Simulation summary

Mo2NiPt (space group Pmm2), 1 + 1 superlattice | r2SCAN meta-GGA | density: 13.09 g/cm³ | mean distance to the nearest neighbour: 2.675 Å | lattice constant a: 2.688 Å | lattice constant b: 4.355 Å | lattice constant c: 4.831 Å | mean distance from Pt to its 12 nearest neighbours: 2.719 Å